Computed values

1. ScGaAl in Immm: DFT (r2SCAN) bulk resistivity times mean free path along the axis where the product is largest 26.2 ×10⁻¹⁶ Ω m²
2. NbOsTe4 in Pmn21: r2SCAN+rVV10 bulk resistivity times mean free path along the axis where the product is largest 148 ×10⁻¹⁶ Ω m²
3. Sr2Ir3Ga9 in C2/c: DFT (r2SCAN) bulk resistivity times mean free path along the axis where the product is largest 61.6 ×10⁻¹⁶ Ω m²
4. Ni5Rh2Cu2 in C2/m: DFT (r2SCAN) bulk resistivity times mean free path along the axis where the product is largest 11.7 ×10⁻¹⁶ Ω m², charge-current spin polarization P_j 58 %
5. Ti2SbN in P63/mmc: DFT (r2SCAN) bulk resistivity times mean free path along the axis where the product is largest 13.5 ×10⁻¹⁶ Ω m²
6. Au8Al2Ge in C2/m: DFT (r2SCAN) bulk resistivity times mean free path along the axis where the product is largest 17.9 ×10⁻¹⁶ Ω m²
7. VAu3Al in P-1: DFT (r2SCAN) bulk resistivity times mean free path along the axis where the product is largest 39.0 ×10⁻¹⁶ Ω m²
8. LaCoIr2Al4 in R-3m: DFT (r2SCAN) bulk resistivity times mean free path along the axis where the product is largest 132 ×10⁻¹⁶ Ω m²
9. Ni2Cu5Zn5 in C2/m: DFT (r2SCAN) bulk resistivity times mean free path along the axis where the product is largest 9.43 ×10⁻¹⁶ Ω m²
10. Hf3PdC in Cmcm: DFT (r2SCAN) bulk resistivity times mean free path along the axis where the product is largest 45.1 ×10⁻¹⁶ Ω m²
11. Th2NbB6C3 in P6/mmm: DFT (r2SCAN) bulk resistivity times mean free path along the axis where the product is largest 27.1 ×10⁻¹⁶ Ω m²
12. Ta2GaC in R3m: DFT (r2SCAN) bulk resistivity times mean free path along the axis where the product is largest 45.2 ×10⁻¹⁶ Ω m²
13. Ba3Zn9Ga2 in Immm: DFT (r2SCAN) bulk resistivity times mean free path along the axis where the product is largest 37.5 ×10⁻¹⁶ Ω m²
14. NiCu5 in Amm2: DFT (r2SCAN) bulk resistivity times mean free path along the axis where the product is largest 8.55 ×10⁻¹⁶ Ω m²
15. Ba2Zn3Ga4Ge in P-4m2: DFT (r2SCAN) bulk resistivity times mean free path along the axis where the product is largest 53.3 ×10⁻¹⁶ Ω m²
16. TiNiPt2 in I4/mmm: DFT (r2SCAN) bulk resistivity times mean free path along the axis where the product is largest 16.0 ×10⁻¹⁶ Ω m²
17. BaPt2As2 in P21/m: DFT (r2SCAN) bulk resistivity times mean free path along the axis where the product is largest 51.8 ×10⁻¹⁶ Ω m²
18. BaAgIn2 in Cmcm: DFT (r2SCAN) bulk resistivity times mean free path along the axis where the product is largest 26.1 ×10⁻¹⁶ Ω m²
19. Mg2ZrCo9 in R-3m: DFT (r2SCAN) bulk resistivity times mean free path along the axis where the product is largest 13.1 ×10⁻¹⁶ Ω m², charge-current spin polarization P_j 46 %
20. La2Ir3ZnAs4 in P-4m2: DFT (r2SCAN) bulk resistivity times mean free path along the axis where the product is largest 26.5 ×10⁻¹⁶ Ω m²
21. ordered Ta0.0625Nb0.9375 in Cmmm: DFT (r2SCAN) bulk resistivity times mean free path along the axis where the product is largest 5.65 ×10⁻¹⁶ Ω m²
22. YScCo2Al in Imm2: DFT (r2SCAN) bulk resistivity times mean free path along the axis where the product is largest 30.5 ×10⁻¹⁶ Ω m²
23. Cr5Sb4 in I4/m: DFT (r2SCAN) bulk resistivity times mean free path along the axis where the product is largest 127 ×10⁻¹⁶ Ω m²
24. HfTi2Ni4As4 in Pm: DFT (r2SCAN) bulk resistivity times mean free path along the axis where the product is largest 174 ×10⁻¹⁶ Ω m²